First-principles data

Cd3AsClI2 (Pm), on the lattice of Cd3SbClI2 | HSE | theoretical electronic band gap: 1.6 eV